Calculated properties

Formula  System  Functional  Remark  Result
V_O–S complex near the a-Al2O3/a-InGaZnO4 interface  2.4 Å into the a-InGaZnO4 from interface 1  HISS  one site in one model; a nearby site is lower; a lower state of another sort isn't counted; a lower structure may be missing; includes a wider rearrangement of the stack; not checked against measurements  passivation reaction energy (negative if exothermic) exchanging atoms with orthorhombic S8 (Fermi level at mid-gap of amorphous InGaZnO4) -1.35 eV; passivation energy by reaction with H2S and release of H2, negative if exothermic, Fermi level at midgap of amorphous InGaZnO4 -0.85 eV
O vacancy with added S near the interface of SiO2 on Si3N4  0.2 Å into the a-Si3N4 from interface 1  HSE06  one site in one model; not checked against measurements  passivation reaction energy (negative if exothermic) exchanging atoms with orthorhombic S8 (Fermi level at mid-gap of amorphous Si3N4) -1.26 eV; passivation energy by reaction with H2S and release of H2, negative if exothermic, Fermi level at midgap of amorphous Si3N4 -0.83 eV
an O vacancy with added S near the interface of amorphous SiO2 on amorphous InGaZnO4 (model 2)  0.4 Å into the amorphous SiO2 from interface 1  HISS  one site in one model; includes a wider rearrangement of the stack; not checked against measurements  passivation reaction energy (negative if exothermic) exchanging atoms with orthorhombic S8 (Fermi level at mid-gap of amorphous InGaZnO4) -0.99 eV; passivation energy by reaction with H2S and release of H2, negative if exothermic, Fermi level at midgap of amorphous InGaZnO4 -0.49 eV